Formula, Space group, observed, Theory, Result
CaAu2O4, I41/a, -, r2SCAN+rVV10, ρ_calc 9.24 g/cm³; E_compound − E_competing phases -219 meV per atom; atomization energy per atom 4.31 eV atom⁻¹
CuRb2C3, No. 160, -, hybrid DFT (HSE06), magnetization M 0.00 μB/atom
TaNb3B4, Pmm2, -, DFT-PBE, ρ_calc 9.12 g/cm³; E_compound − E_competing phases -2 meV per atom; atomization energy per atom 7.57 eV atom⁻¹; D(EF) 0.24 per eV per atom
ferric antimonate (FeSbO4), No. 14, -, r2SCAN+U, computed Eg (direct) 2.49 eV
Na4GeO5, No. 2, -, DFT (r2SCAN), ρ_calc 2.98 g/cm³; atomization energy per atom 3.84 eV atom⁻¹
bismuthyl fluoride (BiOF), No. 57, BiOF (P4/nmm): band gap 3.4 eV, DFT (r2SCAN), computed Eg (direct) 3.67 eV
LiNaS, No. 62, -, hybrid DFT (HSE06), computed bandgap energy 4.41 eV
U2NiBe3, P63/mmc, -, DFT (r2SCAN), formation energy per atom -0.05 eV atom⁻¹